Calculated properties

crystal & system & method & remark & result \\
\hline
aqueous cleavage of the Si-O bond of Si(OH)-O at a corner of the cube Si8O12, whose other corners bear H (a cluster model of SiO2) by water (helped by H3PO4) & 3 extra explicit H2O, [etchant] = 1 M, associative pathway & ωB97M-V/C-PCM//B3LYP-D4 & this method missed its lab check; the change with temperature is unreliable & lg(k/s⁻¹) per bond from Eyring theory at 80 °C and c(etchant) = 1 mol/L -3.1; lg(k/s⁻¹) per bond from Eyring theory at 160 °C and c(etchant) = 1 mol/L -2.2 \\
the aqueous oxidation of the Si-Si bond of SiH2-SiH2 in the ring SiH2(SiH2)5 (a cluster model of amorphous silicon) by H2O2 & 3 further explicit waters, etchant at 1 mol/L, multistep oxidation & PBE0-D3(BJ)/SMD//B3LYP-D4 & this method missed its lab check; the change with temperature is unreliable & lg(k/s⁻¹) per bond from Eyring theory at 80 °C and c(etchant) = 1 mol/L -5.6 \\
the aqueous cleavage of the Ge-F bond of [GeF4-F]⁻ by water (helped by HF) & 3 further explicit waters, etchant at 1 mol/L, associative path & LC-ωPBE-D3(BJ)/SMD//B3LYP-D4 & this method missed its lab check; the change with temperature is unreliable & lg(k/s⁻¹) per bond from Eyring theory at 80 °C and c(etchant) = 1 mol/L 2.3 \\
oxidation of the Ge-Si bond of GeH$_{2}$(OH)-SiH$_{3}$, a molecular model of SiGe, by CH₃C(O)OOH with HF in aqueous solution & 3 extra waters included explicitly, relative to the preassociated etchant at 1 M, multistep oxidation path & ωB97M-V/C-PCM//B3LYP-D4 & this method missed its lab check; the change with temperature is unreliable; ωB97M-V's barriers for Ge and SiGe are far above those from measured etch rates & per-bond log10 TST rate (rate in s⁻¹) for 1 M preassociated etchant at T = 80 °C -3.1 \\
Si–O bond cleavage in SiF$_{3}$-OGa(OH)$_{2}$(H$_{2}$O) (gallium silicate cluster model) by H$_{3}$PO$_{4}$ in aqueous solution & 3 extra explicit H2O, [etchant] = 1 M, associative pathway & PBE0-D3(BJ)/SMD//B3LYP-D4 & this method missed its lab check; the change with temperature is unreliable; the metal has fewer neighbors than in many solids, so may react far more easily than its film; the metal may hold too few waters; forms with a further bridge, which can be much lower, were left out & lg(k/s⁻¹) per bond from Eyring theory at 80 °C and c(etchant) = 1 mol/L 7.6; lg(k/s⁻¹) per bond from Eyring theory at 160 °C and c(etchant) = 1 mol/L 7.1 \\
the aqueous cleavage of the Si-O bond of Si(CH=CH2)(CH3)2-OSiH3 (a cluster model of a silylated oxide or low-k film) by HF2⁻ & 3 further explicit waters, etchant at 1 mol/L, associative path & r²SCAN-D4/SMD//B3LYP-D4 & this method missed its lab check; the change with temperature is unreliable & lg(k/s⁻¹) per bond from Eyring theory at 80 °C and c(etchant) = 1 mol/L 0.3 \\
aqueous Ge-Si scission with OH⁻ as the etching species (GeH$_{2}$(SiH$_{3}$)-SiH$_{3}$ cluster for SiGe) & no extra explicit waters, [etchant] = 1 mol/L, direct path with no adduct formed & DLPNO-CCSD(T)/CBS//B3LYP-D4 plus ωB97M-V/SMD solvation & this method missed its lab check; the change with temperature is unreliable; with so few waters the barrier may be far off; ωB97M-V's barriers for Ge and SiGe are far above those from measured etch rates & lg(k/s⁻¹) per bond from Eyring theory at 80 °C and c(etchant) = 1 mol/L -0.3 \\
the aqueous oxidation of the Si-H bond of SiH(CH3)2-H (a cluster model of hydrogen-rich SiC or SiCO) by HO2⁻ & 3 further explicit waters, etchant at 1 mol/L, one-step oxidation & DLPNO-CCSD(T)/CBS//B3LYP-D4 plus ωB97M-V/SMD solvation & this method missed its lab check; the change with temperature is unreliable & lg(k/s⁻¹) per bond from Eyring theory at 80 °C and c(etchant) = 1 mol/L 0.3 \\
aqueous cleavage of the Si-H bond of Si(OSiH3)2(SiH3)-H (a cluster model of silicon's native oxide) by acid hydrolysis with H3O⁺ & 1 M etchant, +3 explicit H2O, direct reaction, no adduct formed & LC-ωPBE-D3(BJ)/SMD//B3LYP-D4 & this method missed its lab check; the change with temperature is unreliable; probably too high, as the hydronium must stay beside the bond & lg(k/s⁻¹) per bond from Eyring theory at 80 °C and c(etchant) = 1 mol/L -6.8; lg(k/s⁻¹) per bond from Eyring theory at 160 °C and c(etchant) = 1 mol/L -4.9 \\
aqueous cleavage of the Si-N bond of SiCl(OH)2-NHSiH3 (a cluster model of nitride with leftover Cl) by F⁻ with NH4⁺ & associative mechanism, 3 additional explicit waters, preformed etchant complex at 1 mol/L & PBE0-D3(BJ)/SMD//B3LYP-D4 & this method missed its lab check; the change with temperature is unreliable; ωB97M-V's Si-N barriers are far below those from measured etch rates & per-bond log10 TST rate (rate in s⁻¹) for 1 M preassociated etchant at T = 80 °C 4.1 \\
the aqueous cleavage of the Si-O bond of Si(OH)2F-OSi(OH)3 (a cluster model of SiO2) by F⁻ & no further explicit waters, etchant at 1 mol/L, associative path & r²SCAN-D4/SMD//B3LYP-D4 & this method missed its lab check; the change with temperature is unreliable; with so few waters the barrier may be far off & lg(k/s⁻¹) per bond from Eyring theory at 80 °C and c(etchant) = 1 mol/L 3.3 \\
the aqueous cleavage of the Si-Si bond of Si(OH)-Si at a corner of a ten-atom cage cut from silicon and capped with H, as on a (111) face (a cluster model of silicon) by HF with H3O⁺ & 3 further explicit waters, etchant at 1 mol/L, its parts already together, associative path & LC-ωPBE-D3(BJ)/SMD//B3LYP-D4 & this method missed its lab check; the change with temperature is unreliable; a lower path may exist & per-bond log10 TST rate (rate in s⁻¹) for 1 M preassociated etchant at T = 80 °C -8.2 \\
NH$_{3}$-assisted aqueous H$_{2}$O$_{2}$ oxidation of Si-H in the Si(SiH$_{3}$)F$_{2}$-H model cluster of silicon & 3 extra waters included explicitly, relative to the preassociated etchant at 1 M, multistep oxidation path & DLPNO-CCSD(T)/CBS//B3LYP-D4 plus ωB97M-V/SMD solvation & this method missed its lab check; the change with temperature is unreliable & per-bond log10 TST rate (rate in s⁻¹) for 1 M preassociated etchant at T = 80 °C 5.4 \\
aqueous Sc-O scission with OH⁻ as the etching species (Sc(OH)F(H$_{2}$O)-OSc(OH)$_{2}$(H$_{2}$O) cluster for Sc$_{2}$O$_{3}$) & explicit solvation by 3 extra waters, 1 molar etchant, hydrolytic mechanism & PBE0-D3(BJ)/SMD//B3LYP-D4 & this method missed its lab check; the change with temperature is unreliable; the metal has fewer neighbors than in many solids, so may react far more easily than its film; the metal may hold too few waters; ωB97M-V's barriers on metals are below measured ones; forms with a further bridge, which can be much lower, were left out & lg(k/s⁻¹) per bond from Eyring theory at 80 °C and c(etchant) = 1 mol/L 7.8 \\
Sn–O bond cleavage in Sn(OH)$_{3}$-OSn(OH)$_{3}$ (a cluster model of SnO$_{2}$) by HF in aqueous solution & 6 added explicit waters, c(etchant) = 1 mol/L, via initial addition of the new group to the metal & r²SCAN-D4/SMD//B3LYP-D4 & this method missed its lab check; the change with temperature is unreliable; the vibrations don't confirm a saddle; the metal has fewer neighbors than in many solids, so may react far more easily than its film; the metal may hold too few waters; ωB97M-V's barriers on metals are below measured ones; forms with a further bridge, which can be much lower, were left out & lg(k/s⁻¹) per bond from Eyring theory at 80 °C and c(etchant) = 1 mol/L 4.6 \\
aqueous cleavage of the Si-N bond of SiH3-NHSiH3 (a cluster model of hydrogen-rich nitride or polysilazane) by F⁻ & 3 extra explicit H2O, [etchant] = 1 M, associative pathway & LC-ωPBE-D3(BJ)/SMD//B3LYP-D4 & this method missed its lab check; rough, as its top isn't a saddle; ωB97M-V's Si-N barriers are far below those from measured etch rates & lg(k/s⁻¹) per bond from Eyring theory at 25 °C and c(etchant) = 1 mol/L -2.2 \\